NH2* → NH* + H* on the N-terminated ε-TaN(10-11) surface
functional: rev-vdW-DF2
stretched N-H bond length in the TS geometry (bond breaking): 1.44 Å
imaginary frequency of the transition state (magnitude, rigid slab): 1358 1/cm
Bader charge on the adsorbate in the transition state (net): -1.05 e
E_ZPE(TS) − E_ZPE(IS): -0.19 eV

reaction Mo((CH3)3CNH)(NH)* → Mo((CH3)3CNH2)N* on Mo/N-terminated β-Mo2N(001)
functional: rev-vdW-DF2
stretched N-H bond length in the TS geometry (bond breaking): 1.25 Å
N-H separation at the saddle point for the nascent bond: 1.43 Å
imaginary frequency of the transition state (magnitude, rigid slab): 1463 1/cm
Bader charge on the adsorbate in the transition state (net): -0.39 e
E_ZPE(TS) − E_ZPE(IS): -0.11 eV

reaction Ti(N(CH3)2)2(NH3)Cl* → Ti(N(CH3)2)2(HCl)(NH2)* on N/Ti-terminated TiN(100)
functional: rev-vdW-DF2
stretched N-H bond length in the TS geometry (bond breaking): 2.89 Å
Cl-H separation at the saddle point for the nascent bond: 1.30 Å
imaginary frequency of the transition state (magnitude, rigid slab): 195 1/cm
Bader charge on the adsorbate in the transition state (net): -0.23 e
E_ZPE(TS) − E_ZPE(IS): -0.19 eV